Computed values

crystal & system & functional & remark & result \\
\hline
formation of Al(CH₃)₂* and CH₃* from Al(CH₃)₃* on the Al-terminated (110) face of Al₃Ti precoated with aluminum at 17.1 at./nm² & surface cell area 1.4 nm² & optB88-vdW//rev-vdW-DF2 & the same calculation in rev-vdW-DF2 missed its lab check on clean surfaces' barriers; the surface itself rearranges & activation barrier from the adsorbed reactant 0.12 eV; reverse activation barrier from the separately adsorbed products 0.11 eV; energy of the transition state relative to the gas-phase reactant -0.68 eV \\
reaction AlCpI2* → AlCpI* + I* on Al-terminated Ni2Al3(10-11) & - & optB88-vdW//rev-vdW-DF2 & the same calculation in rev-vdW-DF2 missed its lab check; an adsorbate's ring lies on the surface, and has nearly left its metal & activation barrier from the adsorbed reactant 0.10 eV \\
Rh(hfac)(CO)₂* → Rh(hfac)(CO)* + CO* step on a rhodium(211) surface precovered with 5.6 aluminum atoms per nm² & 1.78 nm² cell, hfac: hexafluoroacetylacetonate & r2SCAN+rVV10//rev-vdW-DF2 & the same calculation in rev-vdW-DF2 missed its lab check on clean surfaces' barriers; it may split as it lands; the slab's lower magnetic state isn't used & activation barrier from the adsorbed reactant 0.23 eV \\
surface reaction CH₃OH_ads → CH₃_ads + OH_ads on Ru(0001) with a F precoverage of 11.8 × 10¹⁴ atoms/cm² & surface cell area 1.02 nm² & rev-vdW-DF2 & this method missed its lab check on clean surfaces' barriers & activation barrier from the adsorbed reactant 2.45 eV; reverse activation barrier from the separately adsorbed products 1.36 eV; energy of the transition state relative to the gas-phase reactant 1.02 eV; energy of the transition state less that on the clean surface, both relative to the gas 0.09 eV \\
HCHO* dissociation to HCO* + H* on C₆H₆/Mo(110) with 1.7 C₆H₆ species/nm² & surface cell area 1.75 nm² & rev-vdW-DF2 & this method missed its lab check on clean surfaces' barriers & activation barrier from the adsorbed reactant 0.39 eV; reverse activation barrier from the separately adsorbed products 0.88 eV \\
surface reaction SiH₃Cl(a) → SiH₂Cl(a) + H(a) on the Si termination of TaSi₂(101̄2) in the presence of 11.8 preadsorbed Si atoms per nm² & surface cell area 1.53 nm² & RPBE//rev-vdW-DF2 & the reactant is unbound in this method, so this means little & activation barrier from the adsorbed reactant 0.54 eV \\
CH₃CH₂CH₂CH₂* → CH₃CH₂CHCH₂* + H* on Ir(100) & - & r2SCAN+rVV10//rev-vdW-DF2 & the same calculation in rev-vdW-DF2 missed its lab check & activation barrier from the adsorbed reactant 0.19 eV \\
reaction Ni(CH3CH(CH3)NC(CH3)NC(CH3)CH3)(iPr-amd)* → Ni(iPr-amd)* + CH3CH(CH3)NC(CH3)NC(CH3)CH3* on Al-terminated NiAl(100) & iPr-amd: N,N'-diisopropylacetamidinate & RPBE//rev-vdW-DF2 & only an estimate, as no saddle converged & activation barrier from the adsorbed reactant 0.54 eV \\
reaction Mo(N(CH3)2)4* → Mo(N(CH3)2)3* + N(CH3)2* on Si-terminated tetragonal MoSi2(112) precovered with 4.8 H per nm² & surface cell area 1.65 nm² & RPBE//rev-vdW-DF2 & the saddle has no imaginary mode on a rigid slab; the surface itself rearranges & activation barrier from the adsorbed reactant 0.40 eV \\
elementary step Cu(dmap)2* → Cu(CH₃N(CH₃)CH₂CH(CH₂)O)(dmap)* + H* over Al-terminated θ-phase CuAl₂(001) carrying 5.5 C₂H₅ nm⁻² & 1.83 nm² cell, dmap: 1-dimethylamino-2-propoxide & RPBE//rev-vdW-DF2 & the surface itself rearranges; the layer rearranges into a higher form than its reference, and a lower one may exist; an adsorbed state may be short-lived; it may split as it lands; the reactant is unbound in this method, so this means little & activation barrier from the adsorbed reactant 1.50 eV \\
HCl* → Cl* + H* bond scission on Si-terminated NiSi₂ (111) pre-covered with 5.2 Cl nm⁻² & surface cell area 1.15 nm² & r2SCAN+rVV10//rev-vdW-DF2 & the same calculation in rev-vdW-DF2 missed its lab check on clean surfaces' barriers & activation barrier from the adsorbed reactant 0.37 eV; reverse activation barrier from the separately adsorbed products 1.51 eV; energy of the transition state less that on the clean surface, both relative to the gas -0.02 eV \\
the reaction Ru(Me-amd)2* → Ru(Me-amd)* + Me-amd* on Al/Ru-terminated RuAl(110) & Me-amd: N,N'-dimethylacetamidinate & RPBE//rev-vdW-DF2 & the barrier may be far too high, as the path may not begin at the reactant's lowest pose & activation barrier from the adsorbed reactant 1.69 eV \\
the reaction TaI* → Ta* + I* on Al-terminated Al3Ta(110) precovered with 9.3 C per nm² & 1.4 nm² cell & rev-vdW-DF2 & this method missed its lab check on clean surfaces' barriers; the surface itself rearranges; the layer rearranges into a lower form than its reference; the layer has a lower arrangement that the search missed; counts from the reactant's rearranged layer; the search may have missed a lower arrangement of the layer; may include a further rebuilding of the surface & activation barrier from the adsorbed reactant 0.58 eV \\
Si₂H₆* → SiH₃SiH₂* + H* reaction on tmm-precovered (2.1 tmm/nm²) RuSi(110) of CsCl type with Ru/Si termination & 0.97 nm² cell, tmm: trimethylenemethane & RPBE//rev-vdW-DF2 & an adsorbate has partly split; it may split as it lands & activation barrier from the adsorbed reactant 0.55 eV \\
reaction NiCp(NO)* → Ni(Cp)* + NO* on Ni/Si-terminated NiSi(111) precovered with 5.2 CH3 per nm² & surface cell area 1.16 nm² & RPBE//rev-vdW-DF2 & the layer rearranges into a higher form than its reference, and a lower one may exist; an adsorbed state may be short-lived; the reactant is unbound in this method, so this means little & activation barrier from the adsorbed reactant 0.27 eV \\
reaction Al(C2H5)(dmap)* → Al(C2H5)* + dmap* on Al/Cu-terminated η2-CuAl(001) (axes b < c < a) & dmap: 1-dimethylamino-2-propoxide & r2SCAN+rVV10//rev-vdW-DF2 & the same calculation in rev-vdW-DF2 missed its lab check; DFT didn't follow the whole path & activation barrier from the adsorbed reactant 1.08 eV \\